First-principles data

According to DD-PBE0 on HSE06 geometries, a pair made of S at the O position and a Hf-site vacancy (S_O–V_Hf) in m-HfO2 (charge -1, spin 1/2, on the O site with 3 Hf at a mean 2.08 Å, about C1 symmetry, nucleus: Hf with 7 O at 1.98 to 2.24 Å, 3.82 Å from the atom with the most spin) (remark: this charge is never the stable one; the isotropic part lacks core polarization) has a ¹⁷⁷Hf isotropic hyperfine parameter a_iso of -1.80 MHz and a dipolar ¹⁷⁷Hf hyperfine coupling constant T (A∥ = a_iso + 2T) of 0.78 MHz.